Simulation summary

Calculations on a N interstitial in monoclinic Ga2O3 (total magnetization (μB): 2 for q = +1, 1 for q = 0, metastable minimum for q = +1) with HSE06 (remark: such barriers missed their lab check, and real ones can be far lower) yield an electron capture barrier E_b (classical, CCD, initial charge state q = +1) of 0.05 eV and an electron capture barrier from Marcus theory (initial charge state +1) of 0.07 eV.